Computed values

At the HSE06 on r2SCAN geometries level, a Ga atom (bonded to 4 O; 2.87 Å from the defect) at interstitial H (charge +1; as a hydroxyl; nearest metals Ga at 2.6 Å, In at 2.8 Å, Ga at 2.9 Å, Zn at 3.0 Å and Zn at 3.4 Å) in InGaZnO₄ in a low-density amorphous state at 4.75 g/cm³ (remark: such values missed their lab check; a learned potential made the glass) shows a quadrupole coupling C_Q of ⁷¹Ga of 20.9 MHz.